Calculated properties

| crystal | space group | case | theory | remark | result |
|---|---|---|---|---|---|
| (CH3)2NNH2 on (CH3)3CN/Mo(110) at a precoverage of 2.9 (CH3)3CN/nm² | - | 1.75 nm² surface supercell | rev-vdW-DF2 | - | net Bader charge on the adsorbate -0.02 e; work function change on adsorption -0.35 eV; highest harmonic wavenumber of the adsorbate 3313 cm-1 |
| zinc-blende InP | F-43m | In on P's site, net spin 0 μB at charge +4 and 1 μB at charge +3 | r²SCAN | one charge is never the lowest (negative U); one charge would lose its carrier to a band; this method missed its lab check | transition level above valence band (+4/+3) -0.05 eV; transition level below conduction band (+4/+3) 1.08 eV |
| monoclinic HfO2 | P21/c | interstitial Ni, net spin 0 μB at charge 0 and 1 μB at charge -1 | DD-r2SCAN + one-dimensional multiphonon theory with HSE06 coupling | a lower electronic state was found; one charge is never the lowest (negative U); from an extrapolated curve; such values missed their lab check badly, and real capture can be far faster | direct multiphonon capture cross-section at 300 K (electron capture at charge 0) 2.6e-14 cm² |
| product complex of the gas-phase silylation Sc(acac)3 + SiH4 → Sc(SiH3)(acac)2 + Hacac | - | singlet; Hacac: acetylacetone (enol), acac: acetylacetonate | r2SCAN-D4//ωB97X-D3(BJ) | not checked against measurements | enthalpy at 298 K relative to the separated reactants 174.6 kJ/mol |
| Ti at the coincidence interface of Ir(111) with Ti(0001) | - | area per solute 1.02 nm², surface cell ratio 16:13, relative rotation 13.9°, residual Ti strain 2.7% / 2.7% | r²SCAN | not checked against measurements; an idealized interface, with no sites tried inside the Ti; the interface's composition is only metastable; the conductor would break within itself first | free-surface segregation energy from a substitutional site in bulk Ir (negative if bound) (solute on the Ir fracture surface) -0.29 eV |
| orthorhombic molybdenum mononitride | Pnma | B_i migration, stable configuration: substitutional B on the N sublattice plus the ejected N atom | PBEsol on rescaled r2SCAN geometries | not checked against measurements | migration barrier for diffusion within the (100) plane (without zero-point energy) 1.41 eV; migration barrier for diffusion within the (100) plane (with zero-point energy from r2SCAN) 1.40 eV |
| reaction cyclo[CH2CH2CH2CH2CH]* → cyclo[CH2CH2CH2CHCH]* + H* on Si-terminated Mo5Si3(110) | - | - | rev-vdW-DF2 | this method missed its lab check | activation barrier from the adsorbed reactant 0.95 eV |
| EtOH adsorbed on bare WC(0001), ending in W | - | coverage 1.14 × 10¹⁴ cm⁻², molecular state | vdW-DF2 | the same calculation in r2SCAN+rVV10 missed its lab check | adsorption energy (negative if bound) -0.74 eV |
| diamond cubic silicon | Fd-3m | bismuth at a substitutional site adjacent to an interstitial nitrogen atom, overall spin moment 0 μB when the defect charge is +2, 1 μB when it is +1 | HISS | such barriers missed their lab check, and real ones can be far lower | classical capture barrier from the configuration-coordinate curves (hole capture at charge +1) 0.02 eV; Marcus capture barrier (hole capture at charge +1) 0.04 eV |
| the reaction SiH3N(CH3)2* → SiH2N(CH3)2* + H* on Si-terminated PtSi(011) (axes b < a < c) precovered with 6.3 Cl per nm² | - | 1.58 nm² cell | optB88-vdW//rev-vdW-DF2 | the same calculation in rev-vdW-DF2 missed its lab check on clean surfaces' barriers | activation barrier from the adsorbed reactant 1.00 eV; energy of the transition state relative to the gas-phase reactant 0.50 eV |
| alpha-quartz silica | - | boron atom occupying a silicon lattice site adjacent to a phosphorus atom occupying a silicon lattice site, μ_tot(q = -1) = 1 μB, μ_tot(q = -2) = 0 μB, q = -2 in a metastable atomic configuration | HSE06 | one charge is never the lowest (negative U); the pair isn't bound at some charges | transition level above valence band (-1/-2) 6.37 eV; transition level below conduction band (-1/-2) 1.45 eV |
| (001)-oriented anatase TiO2/GeO2 superlattice | - | 2/1 periodicity in cation planes, stress-free C2/c structure, ideal anatase frame with a ≤ b | r2SCAN+rVV10 | not checked against measurements | lattice constant a 3.719 Å; lattice constant b 3.719 Å; lattice constant c 9.609 Å; volume per formula unit 33.22 Å³; largest deviation of a cell angle from 90° 0.4 degrees |
| Ga_Ni in a-Ni55W45 | - | averaged over the different sites | RPBE on r2SCAN geometries | not checked against measurements; a learned potential made the glass; only 2 sites gave a value; sites were chosen for an easy hop of the host's atom | binding energy to a neighbouring Ni vacancy (positive if they attract) 0.03 eV |
| F2/GaN(0001) with NH2 and NH3 on the top-layer Ga atoms in a 3:1 ratio | - | coverage 0.95 × 10¹⁴ cm⁻², molecular state | RPBE-D3//r2SCAN+rVV10 | not checked against measurements; the slab has an unscreened polarization field; at best metastable, as a reacted form is lower in r2SCAN+rVV10 | adsorption energy (negative if bound) -0.13 eV |
| amorphous Ga-Zn oxide (Ga:Zn = 2:1) | - | Zn atom (bonded to 4 O at 1.93 to 2.11 Å), defect-free, quenched sample 3 | HSE06 on r2SCAN geometries | such values missed their lab check; a learned potential made the glass | quadrupole coupling C_Q of ⁶⁷Zn 49.4 MHz |
| gaseous TaCl4(NSi2H6) | - | name: tetrachloro(disilylamido)tantalum | binary-encounter-Bethe (BEB) theory on G0W0 levels//ωB97X-D3(BJ) | not checked against measurements | total electron-impact ionization cross section at 100 eV 27.1 Å²; total electron-impact ionization cross section at 200 eV 20.8 Å²; total electron-impact ionization cross section at 500 eV 11.9 Å²; total electron-impact ionization cross section at 1000 eV 7.11 Å² |
| amorphous-phase In2O3 | - | H atom (neighbours In at 1.72 Å (which has 5 O); nearest O at 2.53 and 2.72 Å) at interstitial H (charge -1; as H on metal; nearest metals In at 1.7 Å, In at 3.1 Å, In at 3.1 Å, In at 3.2 Å and In at 3.5 Å) | HSE06 on r2SCAN geometries | such values missed their lab check, which had only other elements; a learned potential made the glass; usually not the lowest form at this charge; includes a lasting rearrangement of the glass | quadrupole coupling C_Q of ²H 0.059 MHz; field-gradient asymmetry η 0.07 |
| amorphous In-Ga-Zn-O (In:Ga:Zn = 4:1:1) | - | O atom (bonded to 2 In and 1 Ga; 3.18 Å from the defect) at interstitial H (charge -1; as H on metal; nearest metals Zn at 1.6 Å, In at 2.4 Å, Ga at 2.9 Å, In at 3.0 Å and In at 3.0 Å) | HSE06 on r2SCAN geometries | such values missed their lab check; a learned potential made the glass; usually not the lowest form at this charge | quadrupole coupling C_Q of ¹⁷O 3.71 MHz |
| cubic tungsten | Im-3m | adsorbed atomic H on the (110) surface, on unreconstructed stepped (5 4 -1) with 11.6 Å terraces and step edges parallel to [1-11], one H every 8.2 Å along the step direction | r2SCAN+rVV10 on rescaled PBEsol geometries | this method missed its lab check | binding energy to the step (from its best terrace site to its best step site, positive if it gathers at steps) 0.27 eV; change in the step energy per length (on moving the H from the terrace to the step) -33 meV/Å; log10 of the ratio of its best step site's occupancy to its best terrace site's (dilute Boltzmann estimate at 25 °C) 4.5; log10 of the ratio of its best step site's occupancy to its best terrace site's (dilute Boltzmann estimate at 200 °C) 2.9; log10 of the ratio of its best step site's occupancy to its best terrace site's (dilute Boltzmann estimate at 400 °C) 2.0 |
| the gas-phase reaction ZrCpCl3 → ZrCpCl2 + Cl | - | - | a collision-limit estimate on CCSD(T)//PBE0-D3(BJ) | not checked against measurements | log10 of an upper bound on the high-pressure rate constant in s⁻¹ (200 °C) -33.2; log10 of an upper bound on the high-pressure rate constant in s⁻¹ (300 °C) -24.5; log10 of an upper bound on the high-pressure rate constant in s⁻¹ (400 °C) -18.4 |
| amorphous-phase Ga2O3 | - | O atom (bonded to 3 Ga; 3.15 Å from the defect) at interstitial H (charge +1; as a hydroxyl; nearest metals Ga at 2.4 Å, Ga at 2.5 Å, Ga at 3.0 Å, Ga at 3.1 Å and Ga at 3.2 Å) | HSE06 on r2SCAN geometries | such values missed their lab check; a learned potential made the glass | quadrupole coupling C_Q of ¹⁷O 4.93 MHz |
| gaseous Ga(SiMe3)Cl2 | - | name: dichloro(trimethylsilyl)gallium | G0W0@ωB97X-D3(BJ)//ωB97X-D3(BJ) | not checked against measurements | binding energy of occupied level 8 (counted from the highest, with levels of like energy grouped) 14.4 eV; binding energy of occupied level 9 (counted from the highest, with levels of like energy grouped) 14.6 eV; binding energy of occupied level 10 (counted from the highest, with levels of like energy grouped) 14.9 eV; binding energy of occupied level 11 (counted from the highest, with levels of like energy grouped) 15.2 eV; binding energy of occupied level 12 (counted from the highest, with levels of like energy grouped) 16.6 eV; binding energy of occupied level 13 (counted from the highest, with levels of like energy grouped) 22.6 eV |
| tetragonal dititanium nitride | P42/mnm | interstitial niobium atom | r²SCAN | not checked against measurements; it pushes an atom of Ti off its site | solution energy (against bulk Nb) 5.67 eV |
| product complex of the gas-phase silylation Cu(iPr-amd) + SiH2Cl2 → Cu(SiHCl2) + HiPr-amd | - | singlet; HiPr-amd: N,N'-diisopropylacetamidine, iPr-amd: N,N'-diisopropylacetamidinate | ωB97X-D3(BJ) | - | Cu-N distance (bond that the reaction breaks) 1.96 Å; Cu-N Mayer bond order (bond that the reaction breaks) 0.53; H-Si distance (bond that the reaction breaks) 5.90 Å; H-Si Mayer bond order (bond that the reaction breaks) 0.00; Cu-Si distance (bond that the reaction forms) 2.24 Å; Cu-Si Mayer bond order (bond that the reaction forms) 0.97 |
| the gas-phase abstraction Ir(Me-amd)(CO)2 + CH3 → Ir(CH3NC(CH3)NCH2)(CO)2 + CH4 | - | Me-amd: N,N'-dimethylacetamidinate | ωB97X-D3(BJ) | - | Hirshfeld charge on the Ir in the first product 0.03 e; C-H distance (new bond in the second product) 1.10 Å; C-H Mayer bond order (new bond in the second product) 1.00; Hirshfeld charge on the C in the second product -0.17 e |
| amorphous In-Ga-Zn-O (In:Ga:Zn = 5:1:6) | - | O atom (bonded to 1 In and 3 Zn; 3.65 Å from the defect) at an O vacancy holding one H (charge +1; as H on metal; the missing O was bonded to 2 In and 1 Ga; nearest metals Ga at 1.8 Å, In at 2.5 Å, In at 2.5 Å, Zn at 3.2 Å and In at 3.6 Å) | r²SCAN | not checked against measurements; a learned potential made the glass; without the cell's charged background, about 0.2 eV higher per unit of positive charge; with the core hole its sign may differ | initial-state O 1s binding-energy shift (relative to its element's mean in the defect-free film) 0.34 eV; initial-state O 1s binding-energy shift (relative to the same atom without the defect) 0.04 eV |
| oxygen vacancy complexed with nitrogen in the vicinity of the interface of amorphous Al2O3 with bixbyite-type In2O3(001) | - | located in bixbyite-type In2O3 at a distance of 2.4 Å from interface 1 | r²SCAN | one site in one model; shallow levels aren't counted; the passivant doesn't stay bonded at the defect; the defect moves or rebonds away from this site; includes a wider rearrangement of the stack; a more oxidized form may be more stable | stable charge with the Fermi level at the VBM of bixbyite In2O3 5 e |
| an O vacancy near the interface of Al2O3 on In-terminated InAs(001) | - | 4.5 Å into the amorphous Al2O3 from interface 2, the lower cation-terminated (001) face of InAs against Al2O3, at a site bonded to 3 Al | HSE06 | one site in one model; shallow levels aren't counted; includes a wider rearrangement of the stack; a nearby site is lower; a lower state of another sort isn't counted; a lower structure may be missing | stable charge across the gap of InAs 2 e |
| 2H-aluminum nitride | - | calcium atom occupying an aluminum lattice site adjacent to a lithium atom occupying an aluminum lattice site, charge -2, spin 1/2, about Cs symmetry, nucleus: N with 4 Al at 1.86 to 1.92 Å, 2.81 Å from the atom with the most spin, mean of 2 alike | HSE06 | - | net p spin on the atom (in its PAW sphere) 0.023 electrons |
| cleavage of the Si–Si bond in the Si cluster model Si(SiH3)F2-SiH3 by aqueous HF2⁻ | - | no explicit water beyond the model, etchant concentration 1 mol·L⁻¹, associative mechanism | ωB97M-V/C-PCM//B3LYP-D4 | this method missed its lab check; the change with temperature is unreliable; with so few waters the barrier may be far off | log10 of the Eyring rate per bond in s⁻¹ (80 °C, 1 mol/L of etchant) 3.8 |
| wurtzite CdSe (P63mc) with an Ga-for-Cd substitution level of 2.78%, 4.9×10²⁰ per cm³ | - | periodic doping, neutral charge state, lattice vectors held at pristine r2SCAN+rVV10 values, SOC off | HSE06 on r2SCAN geometries | not checked against measurements | Fermi level above the conduction band edge 1.085 eV |
| amorphous Ga-Zn mixed oxide with a molar Ga-to-Zn ratio of 1:1 | - | O atom (bonded to 1 Ga and 2 Zn at 1.80 to 1.94 Å) (the lower in coupling of 2 such), pristine, quenched model 7 | r²SCAN | such values missed their lab check; a learned potential made the glass | quadrupole coupling C_Q of ¹⁷O 3.76 MHz; field-gradient asymmetry η 0.64 |